First-principles data

CuFe3 (Pm-3m, #221)
functional: PET-OMat-S (machine-learned potential)
lowest optical-branch frequency at the BZ center (negative for an imaginary mode): 184.2 cm-1

Ti2SiGe (C2/m)
functional: PET-OMat-S (machine-learned potential)
lowest optical-branch frequency at the BZ center (negative for an imaginary mode): 97.40 cm-1

Cd7MgSeTe7 (R3m)
functional: SevenNet-0 (machine-learned potential)
lowest optical-branch frequency at the BZ center (negative for an imaginary mode): 13.55 cm-1

Tl2PbSe2O8 (R-3m, #166)
functional: SevenNet-0 (machine-learned potential)
lowest optical-branch frequency at the BZ center (negative for an imaginary mode): -29.40 cm-1

AlCoPtMn (F-43m, #216)
functional: HSE12s
lowest optical-branch frequency at the BZ center (negative for an imaginary mode): 159.1 cm-1

Bi2ScBa3O9 (P-3m1, #164)
functional: MACE-MPA-0 (machine-learned potential)
lowest optical-branch frequency at the BZ center (negative for an imaginary mode): -55.19 cm-1

Pt4CoMn3 (C2/m, #12)
functional: PET-OMat-S (machine-learned potential)
remark: not the ground state
lowest optical-branch frequency at the BZ center (negative for an imaginary mode): 80.68 cm-1

GaAgMg2Te3Se (Cm, #8)
functional: SevenNet-0 (machine-learned potential)
lowest optical-branch frequency at the BZ center (negative for an imaginary mode): 39.81 cm-1

RuGe4 (P3121, #152)
functional: DFT (PBEsol)
lowest optical-branch frequency at the BZ center (negative for an imaginary mode): 73.71 cm-1

NaSc2AsO6 (R3)
functional: DFT (PBEsol)
lowest optical-branch frequency at the BZ center (negative for an imaginary mode): 138.0 cm-1
one-third of the trace of the high-frequency dielectric tensor: 4.204
static refractive index n(0) averaged over directions: 2.050
birefringence n_∥ − n_⊥ relative to the optic axis: -0.050

AlFe2Ti (P4/mmm, #123), -1.5% biaxial strain in the (100) plane
functional: DFT (PBEsol)
lowest optical-branch frequency at the BZ center (negative for an imaginary mode): 204.4 cm-1

YInTi2O7 (Imma)
functional: DFT (PBEsol)
lowest optical-branch frequency at the BZ center (negative for an imaginary mode): -132.9 cm-1